Simulation summary

MnCoP4 (space group P2/m) by AM05 (remark: doubtful: it includes the strain energy of another functional's geometry) → E_form -0.62 eV per atom
Zr2C (space group P-31m) by HSE06 → density of states within about 0.2 eV of the Fermi energy 0.756 states/eV per atom
ordered Sn0.4Ge0.6S0.4Se0.6 (space group R3m) by LDA (remark: doubtful: it relaxed to a cell whose proportions differ from the given one's by over 8%; without LO-TO splitting) → maximum zone-center phonon frequency (no LO-TO splitting) 247 cm⁻¹
ordered AlSb0.5As0.5 (space group P4/mmm) by OFR2 → calculated E_gap 0.00 eV